Computed values

## orthorhombic C1 Hf3 N2 [#63]
r2SCAN results
electronic DOS in a window of about ±0.4 eV centered on the Fermi energy: 0.228 states/eV per atom
energy difference ΔE with respect to the I4/mmm ordered configuration: -4.962 meV/atom

## monoclinic Ge2 Si1 Sn1 [#6], -1.5% biaxial strain in the (100) plane
PBE results
electronic DOS in a window of about ±0.4 eV centered on the Fermi energy: 0.074 states/eV per atom
strain energy per atom: 4.576 meV/atom
average in-plane normal stress (+ tensile, − compressive): -1.878 GPa

## orthorhombic Ru-Pt compound Ru₅Pt [#59]
SCAN results
electronic DOS in a window of about ±0.4 eV centered on the Fermi energy: 0.891 states/eV per atom

## hexagonal As2 Mg4 S1 [#187], P-6m2 order with 50% unlike pairs
PW91 results
electronic DOS in a window of about ±0.4 eV centered on the Fermi energy: 0.230 states/eV per atom
total energy with respect to the P6̄m2 configuration with 100% unlike-atom pairs: 105.7 meV/atom

## monoclinic NbTi₃O₈ (niobium titanium oxide) [#12], -2.4% biaxial strain in the (001) plane
PBE results
remark: doubtful: the average over energy may be far from the value at the Fermi level itself, and can even change the other way
electronic DOS in a window of about ±0.4 eV centered on the Fermi energy: 0.345 states/eV per atom

## HfTi2V3N6 [C2/m], +1% uniaxial strain along [001]
r2SCAN results
electronic DOS in a window of about ±0.4 eV centered on the Fermi energy: 0.548 states/eV per atom
strain energy per atom: 1.304 meV/atom
σ_uniaxial (tensile > 0): 4.525 GPa

## Ir5Sn7 [I4mm]
PBE results
remark: doubtful
electronic DOS in a window of about ±0.4 eV centered on the Fermi energy: 0.370 states/eV per atom

## cubic Pd-Cd compound Pd₃Cd₇ [#229], on the lattice of Pd3Ga7
r2SCAN results
electronic DOS in a window of about ±0.4 eV centered on the Fermi energy: 0.315 states/eV per atom

## rhombohedral Ni₄In₇Sb (nickel indium antimonide) [#160], on the lattice of Au4In7Sb
PBE results
electronic DOS in a window of about ±0.4 eV centered on the Fermi energy: 0.616 states/eV per atom

## trigonal C7 Ge1 Pb2 Si6 [#156]
optB88-vdW results
electronic DOS in a window of about ±0.4 eV centered on the Fermi energy: 0.126 states/eV per atom

## Hf3WTi2N6 [C2/m], on the lattice of Hf3ZrTi2N6
optB88-vdW results
electronic DOS in a window of about ±0.4 eV centered on the Fermi energy: 0.470 states/eV per atom

## trigonal Ni-Au-Cu-Sn compound Ni₆AuCu₂Sn₃ [#164], -1% biaxial strain in the (0001) plane
PBEsol results
electronic DOS in a window of about ±0.4 eV centered on the Fermi energy: 0.529 states/eV per atom
strain energy per atom: 2.893 meV/atom
average in-plane normal stress (+ tensile, − compressive): -3.414 GPa